First-principles data

## rhombohedral Mn$_5$SSe$_3$Te in R3m
GGA-PBEsol results
remark: not the ground state
lowest q = 0 optical phonon frequency ν$_{opt}$ (minus sign if imaginary): 25.02 cm⁻¹

## tetragonal InTlS$_2$ in I4/mcm
LDA results
DOS within ~0.2 eV of E$_F$: 0.227 states/eV per atom

## orthorhombic IrPtSi$_2$ in Pmc2$_1$
PET-OMat-S (machine-learned potential) results
lowest q = 0 optical phonon frequency ν$_{opt}$ (minus sign if imaginary): 51.02 cm⁻¹

## trigonal Ta$_2$V$_2$CN in P$\bar{3}$m1
r²SCAN results
formation energy from the elements: -0.81 eV/atom

## tetragonal SrMgZnGa$_2$ in I$\bar{4}$m2, at a pressure of 4 GPa
r²SCAN results
lowest q = 0 optical phonon frequency ν$_{opt}$ (minus sign if imaginary): 103.0 cm⁻¹

## monoclinic Ba$_3$SrC$_8$ in C2, shear strain of +5.4% between the [100] and [010] directions
PET-OMAD-S+D3(BJ) (machine-learned potential) results
lowest q = 0 optical phonon frequency ν$_{opt}$ (minus sign if imaginary): 41.23 cm⁻¹

## orthorhombic Cu$_5$Al in Cmmm
GGA-PBEsol results
Debye temperature (elastic): 375.6 K

## FePb in Cmmm
SOGGA11 results
average volume per atom: 20.5 Å³/atom